First-principles data

* SH group replacing one Se atom in a suspended 1T-PtSe$_2$ monolayer: rev-vdW-DF2 (remark: not checked against measurements) formation energy when neutral (from α-S, H2 gas and solid Se) 0.70 eV
* pristine monoclinic HfO$_2$($\bar{1}$11), F atom (bonded to W, and to Hf of the surface; one of 2 alike) of intact adsorbed WF6, 0.76 nm⁻² coverage: r2SCAN ΔSCF on r2SCAN+rVV10 geometries (remark: not checked against measurements; at best metastable, as a reacted form is lower) F 1s CLS vs. W-bonded F in gas-phase WF$_6$ -3.14 eV, initial-state F 1s chemical shift referenced to W-bonded F in the free WF$_6$ molecule -1.90 eV, F 1s final-state shift (screening part only) vs. W-bonded F in WF$_6$(g) -1.24 eV
* C in Fd-3m, interstitial C, in its lowest form at each charge: DD-r2SCAN lowest principal elastic dipole moment at charge +1 and E$_F$ = E$_v$ (positive sign: defect expands the lattice) 9.8 eV, middle principal elastic dipole moment at charge +1, Fermi level at VBM (sign convention: positive expands the crystal) 26.1 eV, largest principal value of the elastic dipole tensor in charge state +1 with the Fermi level at the VBM (positive for lattice expansion) 56.0 eV
* decomposition of surface-bound Al(CH$_3$O)I$_2$ to surface-bound AlI$_2$ and CH$_3$O on aluminum-terminated Al$_3$Ta(110): rev-vdW-DF2 (remark: this method puts whole depositions too far uphill) energy of reaction with all species adsorbed separately 0.72 eV
* am-In$_2$O$_3$, O atom (neighbours In at 2.08 Å (which has 5 O), In at 2.09 Å (6 O), In at 2.21 Å (5 O); 3.61 Å from the defect) at an O vacancy (charge 0; the missing O was bonded to 3 In; nearest metals In at 1.9 Å, In at 2.4 Å, In at 3.1 Å, In at 3.7 Å and In at 3.8 Å), broadened by 1 eV, energy scale aligned to the experimental peak of ZnO: LAK with a full core hole on r2SCAN geometries (remark: such values missed their lab check; a learned potential made the glass; the structure isn't a minimum in HSE06; it may ionize in a larger cell; includes a lasting rearrangement of the glass) O K-edge absorption threshold (taken at a cross-section of 0.25 Mb) 531.11 eV, center of mass of the O K-edge XAS spectrum between 528 and 548 eV 538.21 eV, 1st peak energy in O K-XANES (of 3 peaks) 532.8 eV, O K-edge NEXAFS peak energy (2nd peak out of 3) 536.9 eV, photon energy at the 3rd of 3 O K-edge absorption maxima 540.3 eV
* clean C54 TiSi$_2$(001) surface, surface Si atom (bonded to 2 Si and 4 Ti, and to Si of the adsorbate; 0.1 Å below the adsorbate-free surface's top heavy atom) beside intact adsorbed SiF4, 0.64 nm⁻² coverage: r2SCAN ΔSCF on r2SCAN+rVV10 geometries (remark: its lab check passed, but had no case like this; the thin slab distorts; the surface is metastable, as it has a lower form; a bond of the surface opens) Fermi-referenced Si 2p3/2 XPS binding energy calibrated to a single measured peak 99.11 eV, Si 2p3/2 BE shift from the substrate signal 0.13 eV, initial-state Si 2p3/2 chemical shift referenced to the substrate signal 0.15 eV, relaxation contribution to the Si 2p3/2 chemical shift with respect to the substrate peak -0.02 eV
* AlH3(N(CH3)3) adsorbed on Al-terminated θ-CuAl2(001) precovered with 15.7 Al per nm², lateral cell area: 1.46 nm²: optB88-vdW//rev-vdW-DF2 (remark: the same calculation in rev-vdW-DF2 missed its lab check on clean surfaces) adsorption energy ΔE$_{ads}$ (exothermic negative) -1.11 eV, adsorption energy relative to that on the clean surface (positive = destabilized) 0.61 eV
* am-InGaZnO$_4$, O atom (of a hydroxyl; neighbours Zn at 2.09 Å (which has 5 O), In at 2.18 Å (6 O), Zn at 2.28 Å (4 O); H at 0.972 Å; 0.97 Å from the defect) at interstitial H (charge -1; as a hydroxyl; nearest metals Zn at 2.6 Å, Zn at 2.7 Å, In at 2.7 Å, Ga at 3.1 Å and Ga at 3.3 Å): LAK on r2SCAN geometries (remark: such values missed their lab check; a learned potential made the glass; metals trap two of the electrons, and in HSE06 such forms are almost never as stable as charge +1; includes a lasting rearrangement of the glass) ¹⁷O C_Q -6.29 MHz, asymmetry parameter η of the electric field gradient tensor 0.35
* bare, unpassivated amorphous Al$_2$O$_3$, surface Al atom (bonded to 4 O; 2.4 Å below the adsorbate-free surface's top heavy atom) beside reacted TiCl4 (split into Cl3Ti (on Al and O) and Cl (on Al)), 0.90 nm⁻² coverage: r2SCAN+rVV10 (remark: one small patch, and a learned potential made the glass; other products may be lower) distance from Al to its nearest bonded O neighbour 1.73 Å, distance from Al to its farthest bonded O neighbor 1.80 Å
* reactant complex of the gas-phase ligand exchange Pt(CH3)2(cod) + AlH3 → PtH(CH3)(cod) + AlH2(CH3), singlet; cod: 1,5-cyclooctadiene: r2SCAN-D4//ωB97X-D3(BJ) (remark: not checked against measurements) H$_{rel}$ (298 K, separated reactants as zero) -70.7 kJ mol⁻¹
* isolated slab with 6 metal-atom layers built from bulk ferroelectric Pca21 ZrO$_2$ in the (100) orientation, polar axis along c, 2 HF adsorbed on each surface per 26 Å² cell: one-shot HSE06 on r2SCAN+rVV10 orbitals and geometries (remark: not checked against measurements; sensitive to the arrangement of H) ionisation energy change ΔIE from the bare film (bulk band-edge reference, two-face average) -0.17 eV
* Ir(111)-(2×2) with 0.25 ML of O in fcc sites, Si atom (bonded to N and 3 C) of intact adsorbed SiMe3(NMe2), 0.98 nm⁻² coverage: PBEsol ΔSCF on r2SCAN+rVV10 geometries (remark: not checked against measurements; at best metastable, as a reacted form is lower; the hole is probably overscreened in this small cell) core-level Si 2p3/2 binding-energy shift (relative to Si bonded to N and 3 C in gaseous SiMe3(NMe2), after adding the adsorbate-free surface's work function) 0.27 eV
* amorphous oxide with a metal composition of In:Ga:Zn = 5:1:6, O atom (bonded to 3 In; 2.50 Å from the defect) at an O vacancy (charge 0; the missing O was bonded to 2 In, 1 Ga and 1 Zn; nearest metals Ga at 1.6 Å, In at 1.8 Å, Zn at 2.3 Å, In at 2.7 Å and In at 3.5 Å): DFT-r2SCAN (remark: not checked against measurements; a learned potential made the glass; with the core hole its sign may differ) O 1s binding energy shift without final-state effects, relative to the O average in the defect-free film -0.18 eV, initial-state O 1s core-level binding energy shift relative to the same atom in the defect-free structure -0.13 eV
* amorphous SiO$_2$ surface model (OH coverage = 4.1 nm⁻²), band of the antisymmetric Si-C stretch of CH3 bonded to Si (mixed with the rock of CH3 bonded to Si; skeletal bend at Si bonded to two C, N and O; one mode per cell) at the reacting site before the step O-H* + O-SiMe2(NMe2)* → (O)2SiMe2* + HNMe2 (earlier: SiMe2(NMe2)2 binds at O-H and loses NMe2 as HNMe2), A$_{cell}$ = 1.5 nm²: DFT-PBEsol (remark: not checked against measurements; one small patch, and a learned potential made the glass) absolute IR intensity A per cell (E-field perpendicular to the surface) 0.0 km/mol
* Pt_ad on free-standing ML 2H-MoS$_2$: dielectric-dependent range-separated hybrid r2SCAN (remark: such values missed their lab check) donor level (+/0) above E$_v$ 0.27 eV, donor level (+/0) below E$_c$ 2.48 eV, charge-state transition energy E(+1/0) on the absolute vacuum scale -6.39 eV
* pair of neutral Ne and Ti atoms in vacuum, state: lowest found, energy reference: free atoms: scalar-relativistic MP2 (remark: not checked against measurements) interatomic potential at 0.125 Å 10903.8 eV, interatomic potential at 0.15 Å 7948.6 eV, interatomic potential at 0.2 Å 4571.8 eV, interatomic potential at 0.25 Å 2849.2 eV, interatomic potential at 0.3 Å 1905.0 eV, interatomic potential at 0.35 Å 1349.4 eV
* gaseous ZrF4(NHMe2), name: (dimethylamine)tetrafluorozirconium: ωB97M-V//ωB97X-D3(BJ) (remark: the ion is at best metastable) Zr 4d AO contribution to the excess-electron MO (optimized anion) 58 %, Zr 5s AO contribution to the excess-electron MO (optimized anion) 23 %, F 2p AO contribution to the excess-electron MO (optimized anion) 6 %, excess-electron MO fraction outside the free atoms' occupied AO shells (optimized anion) 9 %, r.m.s. radius of the attached electron's orbital in the geometry-optimised anion 2.0 Å
* a single F adatom on Ag(111): r2SCAN+rVV10 adatom–Ag bond length (shortest) at the lowest-barrier diffusion transition state 2.22 Å, height h at the TS of the most favorable hop, above the top atom of the clean surface 1.60 Å, q$_{Bader}$ at the saddle point of the easiest hop -0.72 e, magnitude of the adatom's Hirshfeld spin moment at the transition state of the lowest-barrier hop 0.00 Bohr magnetons
* wurtzite GaN in P63mc, Ni on Ga's site, net spin 3 μB at charge 0 and 2 μB at charge -1: HSE06 + one-dimensional multiphonon theory (remark: from an extrapolated curve; such values missed their lab check badly, and real capture can be far faster) direct non-radiative multiphonon capture cross-section for electrons at 300 K, defect initially in charge state 0 2.5e-20 cm², direct non-radiative multiphonon capture cross-section for electrons at 150 K, defect initially in charge state 0 1.7e-20 cm², direct non-radiative multiphonon capture cross-section for electrons at 450 K, defect initially in charge state 0 5.4e-20 cm², direct multiphonon electron capture coefficient at 300 K for the defect in charge state 0 6.4e-13 cm³/s, thermal activation energy of σ$_n$ near 300 K, electron capture at q = 0 0.04 eV
* B4-type AlN with 16.7% of its cation sites occupied by La, columnar dopant ordering along the c axis, stress: 0, cell: Al$_{40}$La$_8$N$_{48}$, polarization switching: homogeneous, path: via layered hexagonal: DFT-r2SCAN (remark: not checked against measurements) transition-state energy for polarization switching, relative to the initial polar state 357.3 meV per formula unit, energy of the polarization-reversed state with respect to the starting state, for a fixed dopant arrangement -0.1 meV per formula unit, c-axis spontaneous polarization, half the polarization change on switching 120.4 μC cm⁻²
* Ir(EtCp)(cod) adsorbed on Si-terminated IrSi(011) (axes b < a < c), cod: 1,5-cyclooctadiene: r2SCAN+rVV10//rev-vdW-DF2 (remark: the same calculation in rev-vdW-DF2 missed its lab check on binding energies) harmonic Gibbs free energy of adsorption at 10 Pa and 200 °C -0.17 eV, harmonic Gibbs free energy of adsorption at 10 Pa and 300 °C 0.13 eV, harmonic Gibbs free energy of adsorption at 10 Pa and 400 °C 0.43 eV
* Co(0001) (clean surface), ordered monolayer of the phosphonic acid C11H25O4P (R-PO(OH)2 → RPO3H* + ½ H2, R = 11-hydroxyundecyl), molecular coverage 3.81 nm⁻², 1 per periodic cell: rev-vdW-DF2 (remark: this kind of calculation missed its lab check; such tilts were far too large) chain tilt θ$_t$ away from the perpendicular to the surface 51 °
* lanthanum-doped wurtzite GaN (8.33% of cation sites), σ = 0, single SQS configuration, Ga$_{44}$La$_4$N$_{48}$: DFT (LDA) (remark: not checked against measurements) open-circuit LA velocity along c, v$_L$^D 7.40 km/s
* single Bi atom on freestanding pristine monolayer SnS$_2$ in the 1T phase, transition state for permeation through the layer: r2SCAN+rVV10 (remark: the spin state depends on the k-mesh) Hirshfeld spin population of Bi, N↑ − N↓ 0.02 Bohr magnetons, total spin moment of the cell 1 Bohr magnetons
* nitrogen incorporated in place of oxygen in an amorphous Ga-Zn-O network (Ga-to-Zn ratio of 1 to 5), where the host O had one 1.87 Å bond to Ga and three bonds to Zn of 2.02, 2.03 and 2.12 Å: HSE06 (relaxed in HSE06) (remark: a learned potential made the glass; not checked against measurements, and a related check on crystals missed; one site in one model) energy of reaction of ½N$_2$ with the oxygen vacancy of charge 0 to give a filled site of charge -1 (Fermi level at the bottom of the conduction band, negative if energetically favourable) -0.28 eV, energy of reaction of ½N$_2$ with the oxygen vacancy of charge +2 to give a filled site of charge -1 (Fermi level at the bottom of the conduction band, negative if energetically favourable) -0.40 eV
* Hf$_{0.5}$Zr$_{0.5}$O$_2$ (Pca2₁) doped with Ce at 3.12% of the cation sublattice, zero pressure, single Zr$_{16}$Hf$_{15}$CeO$_{64}$ SQS realization, uniform (no nucleation or domain walls) switching through the tetragonal phase: r2SCAN+rVV10 (remark: not checked against measurements) transition-state energy for polarization switching, relative to the initial polar state 55.3 meV per formula unit, energy of the polarization-reversed state with respect to the starting state, for a fixed dopant arrangement 0.1 meV per formula unit, c-axis spontaneous polarization, half the polarization change on switching 52.7 μC cm⁻²
* the gas-phase dissociative electron attachment e⁻ + AlCl(AsH3) → AlCl⁻ + AsH3: ωB97M-V//ωB97X-D3(BJ) (remark: not checked against measurements) minimum energy thermochemically required for the reaction at 0 K 0.06 eV
* bare Si0.5Ge0.5(100), with buckled dimers (p(2×2)), Al atom (in C2H6Al; bonded to 2 C, and to Ge and Si of the surface) of reacted AlMe3 (split into C2H6Al (on Ge and Si) and CH3 (on Si)), coverage 0.82 per nm²: HSE06 ΔSCF on r2SCAN+rVV10 geometries (remark: not checked against measurements; one random arrangement of the alloy; other products may be lower) Al 2p3/2 BE shift from Al bound to 3 C in gas-phase TMA -0.26 eV
* indium-doped wurtzite Al$_{0.83}$Sc$_{0.17}$N (16.7% of cation sites), σ = 0, single SQS configuration, Al$_{32}$Sc$_8$In$_8$N$_{48}$: DFT-PBEsol open-circuit LA velocity along c, v$_L$^D 8.38 km/s
* Pca2_1 ZrO$_2$:(La,Y) with 6.25% La and 6.25% Y on the cation sublattice and 3.12% charge-compensating V_O on the O sublattice, σ = 0, Zr$_{28}$La$_2$Y$_2$O$_{62}$ SQS (one configuration), monodomain, direction 1 = longest axis, direction 3 = +P defined from the fluorite structure: DFT-HSE06 (remark: not checked against measurements; the polar phase is strongly distorted) e$_{31}$ 0.29 C/m2, e$_{32}$ -0.83 C/m2, e$_{15}$ 0.03 C/m2, e$_{24}$ 0.83 C/m2
* gas-phase dissociation InMe(OtBu)⁻ → InMe⁻ + OtBu: ωB97M-V//ωB97X-D3(BJ) (remark: not checked against measurements) fragmentation energy at 0 K 3.59 eV
* interstitial H near a-SiO$_2$ on a-InGaZnO$_4$, model 2, z = 5.0 Å into a-InGaZnO$_4$ (z = 0 at interface 1), nearest bonded atoms 1 O at q = +1 and 2 In at q = -1: TASK (remark: one site in one model; one charge is only metastable; the glass itself may hold the carrier; the same calculation in HSE06 missed its lab check) E$_t$ − E$_v$ (+1/-1), a-InGaZnO$_4$ 2.60 eV